Computed values

With optB88-vdW, we obtain for Zr2SOH2Br2 (Pm) (remark: doubtful: it includes the strain energy of another functional's geometry) a formation energy of -1.76 eV/atom.